Calculated properties

[r2SCAN on HSE06 geometries] Si2N2O (space group Cmc21), Al on Si's site, charge +1, spin 1, about C1 symmetry, nucleus: Si with 1 O at 1.60 Å and 3 N at 1.70 to 1.77 Å, 1.77 Å from the atom with the most spin, mean of 2 alike: net spin on the atom (in its Voronoi cell) = -0.007 electrons